DFT results

An interstitial oxygen atom in gallium arsenide (charge 0, atom: Ga with 1 O at 1.83 Å and 3 As at 2.42 to 2.43 Å, 1.8 Å from the defect) was studied in DFT-r2SCAN, where its QTAIM atomic charge of Ga in the ground state equals 0.94 e and its defect-induced change in the Bader charge on gallium equals 0.27 e. Within r2SCAN on r2SCAN+rVV10 geometries, a surface Ga atom (bonded to 4 O; 2.5 Å below the surface's top heavy atom; one of 2 alike) of amorphous InGaZnO4 with 6.9 OH per nm² (remark: one small patch, and a learned potential made the glass; the surface is metastable, as it has a lower form) is found to have an atoms-in-molecules (AIM) charge on Ga in the ground state of 1.89 e and a Q_Bader of Ga (final state, incl. core-hole charge) of 2.26 e. C on O's site next to a vacancy of O in beta-Ga2O3 (C2/m) (charge +2, on the O site with 4 Ga at 1.87 to 2.08 Å and the O site with 3 Ga at 1.84 to 1.94 Å) was studied in DFT-r2SCAN, where its Bader charge of one Ga atom 2.8 Å from the defect center equals 1.94 e, its Bader charge of one O atom 2.9 Å from the defect center equals -1.29 e, its Bader charge of one Ga atom 3.0 Å from the defect center equals 1.91 e, its Bader charge of one Ga atom 3.2 Å from the defect center equals 1.70 e, its Bader charge of one Ga atom 3.3 Å from the defect center equals 1.95 e and its mean Bader charge per atom for 2 O atoms lying 3.4 Å from the defect center equals -1.29 e. The fluorine-hydrogen pair (F_i–H_i) in gallium nitride (charge 0, atom: Ga with 3 N at 1.91 to 1.93 Å and 1 F at 1.94 Å, 1.9 Å from the defect) was studied in DFT-r2SCAN, where its QTAIM atomic charge of Ga in the ground state equals 1.64 e and its defect-induced change in the Bader charge on gallium equals 0.03 e. Within DFT-r2SCAN, an added Ga atom in a-Ta2N (initial guess: largest voids, structure relaxed, mean across sites) (remark: a learned potential made the glass) is found to have a Bader charge of Ga at rest of -0.64 e, a Bader volume of Ga at rest of 16.3 Å³, a Ga magnetic moment at the energy minimum of 0.0 Bohr magnetons and a d_min(Ga–X) at rest, X = any neighbouring atom of 2.42 Å. Substitutional nitrogen on the phosphorus site in gallium phosphide (charge 0, atom: Ga with 1 N at 2.05 Å and 3 P at 2.40 Å, 2.1 Å from the defect) was studied in DFT-r2SCAN, where its QTAIM atomic charge of Ga in the ground state equals 0.97 e and its defect-induced change in the Bader charge on gallium equals 0.17 e. Within DFT-r2SCAN, an extra Ga atom in amorphous SiBCN with 8% H (charge +1, mean over cells' lowest sites) (remark: the glass is a bond-switching model; the guest binds to a flaw of the glass in some cells) is found to have a net Bader charge of Ga of 0.99 e and a total magnetization of 0 Bohr magnetons. Within r2SCAN on r2SCAN+rVV10 geometries, a Ga atom (bonded to Cl) of gaseous gallium monochloride (GaCl) (isolated gas-phase molecule) is found to have an atoms-in-molecules (AIM) charge on Ga in the ground state of 0.63 e and a Q_Bader of Ga (final state, incl. core-hole charge) of 1.33 e. Within DFT-r2SCAN, an extra Ga atom in amorphous In2O3 (charge +3, mean over cells) (remark: a learned potential made the glass) is found to have a Bader charge of Ga at the migration saddle point of 1.83 e, a total magnetization at the diffusion saddle point of 0 Bohr magnetons, a NN distance of Ga (migration transition state, TS) of 1.76 Å and a glass strain energy at the top of the migration barrier of 5.79 eV. Within r2SCAN on r2SCAN+rVV10 geometries, a Ga atom (bonded to 3 Cl, and to Si of the surface) of intact adsorbed GaCl3 on bare (100)-oriented silicon surface with asymmetric dimers in a primitive (2×2) pattern (coverage 0.85 × 10¹⁴ cm⁻²) (remark: partly dissociated, with a bond stretched by over 18%; at best metastable, as a reacted form is lower) is found to have an atoms-in-molecules (AIM) charge on Ga in the ground state of 0.98 e. Ga on Ru's site at the antiphase boundary on (112) in ruthenium aluminide (Pm-3m) (1/2[11-1] shift, after a sideways translation away from the ideal geometry) was studied in DFT-r2SCAN, where its Bader charge of Ga at the site nearest the fault plane equals -0.17 e, its d_min(Ga–X) at the site nearest the fault plane, X = any neighboring atom equals 2.555 Å, its QTAIM charge of Ga at a site remote from the fault equals -0.52 e, its shortest bond length of Ga in the bulk-like region away from the fault equals 2.693 Å and its relaxation volume Ω_rel in the bulk-like region distant from the fault equals 2.6 Å³. Within DFT-r2SCAN, a single Ga atom inserted into an amorphous SiN:H network with 20 at.% H (for q = +3, averaged over cells with only the lowest-energy site of each counted) (remark: the glass is a bond-switching model; the guest binds to a flaw of the glass in some cells) is found to have a net Bader charge of Ga of 1.67 e and a total magnetization of 0 Bohr magnetons. Within DFT-r2SCAN, an extra Ga atom in amorphous AlN (charge +2, mean over cells' lowest sites) (remark: a learned potential made the glass; charge or spin leaves the guest in some cells) is found to have a net Bader charge of Ga of 1.15 e and a total magnetization of 1 Bohr magnetons. Within r2SCAN on r2SCAN+rVV10 geometries, a Ga atom (in Cl2Ga; bonded to 2 Cl, and to 2 Ni of the surface) of reacted GaCl3 (split into Cl2Ga (on Al and Ni) and Cl (on Al and Ni)) on clean NiAl(110) surface (coverage 1.08 × 10¹⁴ cm⁻²) (remark: other products may be lower) is found to have an atoms-in-molecules (AIM) charge on Ga in the ground state of 0.85 e, a Q_Bader of Ga (final state, incl. core-hole charge) of 0.79 e and a gain in QTAIM electron population of the adsorbate due to the core hole (exaggerates the charge transfer) of 0.99. an added Ga atom in a-Ta36Si14N50 (initial guess: largest voids, structure relaxed, mean across sites) was studied in DFT-r2SCAN (remark: a learned potential made the glass), where its Bader charge of Ga at rest equals 0.83 e, its Bader volume of Ga at rest equals 12.8 Å³, its Ga magnetic moment at the energy minimum equals 0.0 Bohr magnetons and its d_min(Ga–X) at rest, X = any neighbouring atom equals 1.97 Å. Ga on In's site at the intrinsic stacking fault on (111) in InAs (F-43m) (charge 0) was studied in r2SCAN (VASP), where its Bader charge of Ga at the site nearest the fault plane equals 0.7 e, its minimum Ga–As separation for the site nearest the fault plane equals 2.498 Å, its distance of the Ga atom from its nominal position when occupying the site nearest the fault plane equals 0.00 Å, its QTAIM charge of Ga at a site remote from the fault equals 0.7 e, its smallest gallium–arsenic separation well away from the fault equals 2.500 Å and its Ga off-site displacement (far from the fault plane) equals 0.00 Å. isolated Ga atom on free-standing monolayer 1H-MoS2 containing a tilt grain boundary of misorientation angle 21.8° made of 5- and 7-membered rings with Mo-Mo homoelemental bonds (as adsorbed) was studied in r2SCAN+rVV10, where its net Bader charge of Ga equals 0.55 e, its shortest gallium–sulfur distance equals 2.81 Å and its shortest gallium–molybdenum distance equals 3.12 Å. Within r2SCAN on r2SCAN+rVV10 geometries, a Ga atom (bonded to 3 N, and to O of the surface) of intact adsorbed Ga(NMe2)3 on α-cristobalite SiO2(101) with 4.9 single silanols per nm² (coverage 0.61 per nm²) (remark: at best metastable, as a reacted form is lower) is found to have an atoms-in-molecules (AIM) charge on Ga in the ground state of 1.68 e, a Q_Bader of Ga (final state, incl. core-hole charge) of 1.99 e and a gain in QTAIM electron population of the adsorbate due to the core hole (exaggerates the charge transfer) of 0.14. Within r2SCAN+rVV10, Ga/GaSe monolayer with one upper-face Se monovacancy (one Ga atom, no substrate) (adsorption minimum, atom coming from beneath the sheet) is found to have a net Bader charge of Ga of 0.60 e, a Hirshfeld magnetic moment of Ga of 0.01 Bohr magnetons, a total magnetization of 1 Bohr magnetons and a shortest gallium–selenium distance of 2.82 Å. an extra Ga atom in amorphous sp²-bonded BN (for q = +1, averaged over cells with only the lowest-energy site of each counted) was studied in DFT-r2SCAN (remark: the glass is a bond-switching model), where its net Bader charge of Ga equals 0.93 e and its total magnetization equals 0 Bohr magnetons. an added Ga atom in a-TaN (initial guess: largest voids, structure relaxed, mean across sites) was studied in DFT-r2SCAN (remark: a learned potential made the glass), where its Bader charge of Ga at rest equals 0.12 e, its Bader volume of Ga at rest equals 14.8 Å³, its Ga magnetic moment at the energy minimum equals 0.0 Bohr magnetons and its d_min(Ga–X) at rest, X = any neighbouring atom equals 2.15 Å. Ga on Ti's site at the stacking fault on (001) in TiSi2 (Fddd) (with a shift of 1/4[110], axes b < a < c) was studied in DFT-r2SCAN, where its Bader charge of Ga at the site nearest the fault plane equals 0.27 e, its d_min(Ga–X) at the site nearest the fault plane, X = any neighboring atom equals 2.646 Å, its QTAIM charge of Ga at a site remote from the fault equals 0.30 e, its shortest bond length of Ga in the bulk-like region away from the fault equals 2.624 Å and its relaxation volume Ω_rel in the bulk-like region distant from the fault equals 3.2 Å³. Ga on Si's site at the single Shockley stacking fault (3,1) on (0001) in SiC (P63mc) (4H polytype, Zhdanov numbers counted towards the Si face, charge -1) was studied in r2SCAN (VASP), where its Bader charge of Ga at the site nearest the fault plane equals 1.3 e, its minimum Ga–C separation for the site nearest the fault plane equals 1.993 Å, its distance of the Ga atom from its nominal position when occupying the site nearest the fault plane equals 0.00 Å, its QTAIM charge of Ga at a site remote from the fault equals 1.3 e, its smallest gallium–carbon separation well away from the fault equals 1.995 Å and its Ga off-site displacement (far from the fault plane) equals 0.00 Å. Within DFT-r2SCAN, an extra Ga atom in amorphous Si2N2O (charge +1, mean over cells) (remark: a learned potential made the glass; the guest binds to a flaw of the glass in some cells) is found to have a Bader charge of Ga in the initial-state minimum before the hop of 1.26 e, an initial-state total magnetic moment for migration of 0 Bohr magnetons, a NN distance of Ga (initial state, IS, of the migration path) of 1.99 Å and a distortion energy of the amorphous matrix in the initial state of migration of 4.27 eV. The gallium-silicon pair (Ga_Hf–Si_Hf) in ordered Hf0.5Zr0.5O2 (Pc) (polar orthorhombic phase, Hf and Zr in alternate (001) planes, charge -1, atom: Ga with 6 O at 1.93 to 2.07 Å, part of the defect) was studied in DFT-r2SCAN, where its QTAIM atomic charge of Ga in the ground state equals 2.00 e. A Ga atom (in CH3Ga; bonded to C, and to 4 W of the surface) of reacted GaMe3 (split into CH3Ga (on W) and 2 × CH3 (on W)) on clean W(110) (coverage 0.88 × 10¹⁴ cm⁻²) was studied in r2SCAN on r2SCAN+rVV10 geometries (remark: other products may be lower), where its atoms-in-molecules (AIM) charge on Ga in the ground state equals 0.26 e, its Q_Bader of Ga (final state, incl. core-hole charge) equals 0.02 e and its gain in QTAIM electron population of the adsorbate due to the core hole (exaggerates the charge transfer) equals 1.21. Ga on Ru's site at the coherent twin boundary on (111) in ruthenium (Fm-3m) was studied in DFT-r2SCAN, where its Bader charge of Ga at the site nearest the fault plane equals 0.42 e, its d_min(Ga–X) at the site nearest the fault plane, X = any neighboring atom equals 2.681 Å, its QTAIM charge of Ga at a site remote from the fault equals 0.39 e, its shortest bond length of Ga in the bulk-like region away from the fault equals 2.72 Å and its relaxation volume Ω_rel in the bulk-like region distant from the fault equals 1.2 Å³.